Calculated properties

crystal; symmetry; case; method; energy relative to the unstrained cell [meV/atom]; mean in-plane stress, positive in tension [GPa]
GaBP2; P-4m2; -1.2% biaxial strain in the (110) plane; rSCAN; 3.412; -2.939